[LDA] LuScHfO5 (Cmc21, orthorhombic): theoretical largest energy gap near the Fermi level = 4.500 eV, theoretical energy gap between occupied and unoccupied states = 4.500 eV
[r²SCAN] strontium monofluorophosphate (SrPO3F) (P21/c, monoclinic), neutral oxygen self-interstitial (O_i), supercell of 24 atoms: displacement d_max of the most displaced host atom = 0.695 angstrom
[r²SCAN] La2Rh4AgAs3 (C222, orthorhombic): DOS within ~0.4 eV of E_F = 0.515 states/eV per atom
[optPBE-vdW] La3Bi2Te(001) (Immm, orthorhombic), d_slab = 13.8 Å: DOS within ~0.2 eV of E_F = 0.596 states/eV per atom